Simulation summary

| compound | symmetry | theory | r2SCAN-BTE κl ∥ a at 300 K [W m-1 K-1] | r2SCAN lattice thermal conductivity κL in the b direction at 300 K from the phonon Boltzmann equation [W m-1 K-1] | c-axis phonon thermal conductivity κph at T = 300 K (Boltzmann transport equation, r²SCAN meta-GGA) [W m-1 K-1] | phonon mean free path at 50% cumulative lattice thermal conductivity at 300 K (BTE, r2SCAN) [nm] | isotropic average of the lattice thermal conductivity tensor at 300 K without isotopic disorder (phonon Boltzmann equation, r2SCAN meta-GGA) [W m-1 K-1] | four-phonon contribution to the total scattering rate of heat-carrying phonons at 300 K (BTE, r2SCAN) [%] |
|---|---|---|---|---|---|---|---|---|
| Ga2SnTe | #122 | r2SCAN+rVV10 | 9.71 | 9.71 | 8.45 | 146.1 | 9.45 | 13.0 |
| AgTaWO6 | #146 | r2SCAN meta-GGA | 4.65 | 4.65 | 4.60 | 5.6 | 4.64 | 10.5 |
| ZrAuIn | #216 | r2SCAN meta-GGA | 12.79 | 12.79 | 12.79 | 72.9 | 12.90 | 5.6 |
| BaY2Te4 | #62 | r2SCAN meta-GGA | 1.06 | 2.52 | 1.28 | 20.9 | 1.64 | 9.7 |
| stannite-type CuZn2InS4 | - | r2SCAN meta-GGA | 13.64 | 13.64 | 13.55 | 231.8 | 13.80 | 16.9 |
| Sr3Ga2N4 | #52 | r2SCAN meta-GGA | 2.68 | 3.14 | 2.21 | 24.0 | 2.70 | 5.6 |
| Ga4SnSb2Te | #121 | r2SCAN+rVV10 | 14.89 | 14.89 | 13.39 | 192.9 | 14.65 | 12.6 |
| K2GeSe4 | P21/c | r2SCAN+rVV10 | 0.40 | 0.47 | 0.50 | 12.9 | 0.46 | 16.4 |